1. tetragonal Br1 Cl5 Cs2 Ge1(100) surface [I4mm, #107], 3.7 Å thick film: DFT (PBEsol) γ_surf 0.12 J/m^2
2. orthorhombic Ge2 Pd2 Pt1(100) surface [Cmc21, #36], 3.8 Å thick film: HSEsol (remark: doubtful: it includes the strain energy of another functional's geometry) γ_surf 1.43 J/m^2
3. hexagonal In3 Pt1 Sn2 Y3(10-10) surface [P-62m, #189], 6.5 Å thick film: DFT (PBEsol) γ_surf 0.88 J/m^2
4. hexagonal O1 Sc2 Zr1(10-10) surface [P63/mmc, #194], 13.6 Å thick film: vdW-DF3-opt1 (remark: doubtful: it includes the strain energy of another functional's geometry) γ_surf 1.80 J/m^2
5. orthorhombic Mo2 Si8 V1 W1(010) surface [Cmm2, #35], 11.7 Å thick film: DFT (PBEsol) γ_surf 2.64 J/m^2
6. NaCl-type KBr(001) surface, 16.4 Å thick film: PBEsol+D3(BJ) γ_surf 0.30 J/m^2
7. orthorhombic Ir2 La2 Ni1(100) surface [Immm, #71], 6.4 Å thick film: BLYP γ_surf 1.20 J/m^2
8. trigonal Co1 Ni2 Si4 Ti2(11-20) surface [P3m1, #156], 3.8 Å thick film: HSE06 hybrid DFT (remark: doubtful: it includes the strain energy of another functional's geometry) γ_surf 2.10 J/m^2
9. tetragonal Co1 Rh4(110) surface [I4/m, #87], 12.5 Å thick film: r2SCAN+rVV10 (remark: doubtful: it includes the strain energy of another functional's geometry) γ_surf 3.06 J/m^2
10. hexagonal Ge1 Ir1 La1(11-20) surface [P63/mmc, #194], 6.4 Å thick film: r2SCAN meta-GGA γ_surf 1.39 J/m^2
11. rhombohedral Au2 Cu3 In1 Sn6(11-20) surface [R-3, #148], 11.2 Å thick film: HSE06 hybrid DFT (remark: doubtful: it includes the strain energy of another functional's geometry) γ_surf 0.57 J/m^2
12. tetragonal Au4 In1 Sb2 Sn1(100) surface [I4/mmm, #139], 5.6 Å thick film: DFT (PBEsol) γ_surf 0.52 J/m^2